Computed values

* 3-layer stack of α-In2Se3-type In2S3 (fourfold side up) in AcBbA BaCcB CbAaC stacking, stacking listed bottom to top, anions in uppercase: r2SCAN+rVV10 lattice constant (fixed at the lone layer's) 3.868 Å
* WSSe homobilayer with atomic sequence S-W-Se-Se-W-S from the bottom, on the sliding pathway from AbA BcB to AbA CaC, 2 GPa out-of-plane compression, bottom-to-top site notation, anions capitalized: optB86b-vdW (remark: not checked against measurements) lattice constant (fixed at the lone layer's) 3.232 Å, change in the electrostatic potential step (vacuum above minus below) 118.9 mV, switchable 2D polarization (half the magnitude of the change in the vertical dipole per area) 0.526 pC/m, 2D elastic constant C11 of one layer 138.3 N/m, 2D elastic constant C12 of one layer 26.7 N/m
* MoS2 6-layer with stacking sequence AbA/BcB/AbA/CaC/AbA/BcB, stacking listed bottom to top, anions in uppercase: r2SCAN+rVV10 lattice constant (fixed at the lone layer's) 3.171 Å, electrostatic potential step (vacuum above minus below) -54.2 mV, out-of-plane 2D polarization (positive upward) -0.480 pC/m